First-principles data

| Crystal | Symmetry | Case | Theory | Directionally averaged hole effective mass (harmonic mean) [m_e] | Maximum site-projected spin moment [μ_B] |
|---|---|---|---|---|---|
| Gd₂Ba₃Se₆ | I4/mmm, tetragonal | keeping the Ba₃Lu₂Se₆ lattice | PBEsol | 0.500 | 6.773 |